## Y2MoTe3O12 (Pnma), neutral V(Te), Wyckoff 8d, x = 0.17, y = 0.59, z = 0.73, tellurium-rich growth
r2SCAN+rVV10 results
ΔE_f without atomic relaxation: 9.80 eV
Δμ_tot: 2 μ_B

## Nb2FeNi3 (P6_3/mmc), neutral V(Fe), Fe-rich
r²SCAN results
ΔE_f without atomic relaxation: 2.34 eV
Δμ_tot: -6.5 μ_B

## alpha-B2O3 (P3121), neutral O vacancy, site 3a at 0.84 0 1/3, O-rich
r²SCAN results
ΔE_f without atomic relaxation: 7.42 eV
Δμ_tot: 0.0 μ_B

## L21 TbAu2In, neutral V(Tb), Tb-rich
r²SCAN results
ΔE_f without atomic relaxation: 3.77 eV

## La2OSeF2 (R-3m), neutral F vacancy, site 6c at 0 0 0.04, F-rich
r²SCAN results
ΔE_f without atomic relaxation: 6.33 eV
Δμ_tot: 1 μ_B

## SrZnPF (P4/nmm), neutral F vacancy, F-rich
r²SCAN results
ΔE_f without atomic relaxation: 6.92 eV

## La3Ni2B2N3 (I4/mmm), neutral V(La), Wyckoff 4e, x = 0, y = 0, z = 0.37, lanthanum-rich growth conditions
r²SCAN results
ΔE_f without atomic relaxation: 4.83 eV
Δμ_tot: 0.0 μ_B

## MgZnTeSe (R3m), neutral Se vacancy, Se-rich
r2SCAN+rVV10 results
ΔE_f without atomic relaxation: 4.75 eV
Δμ_tot: 0.0 μ_B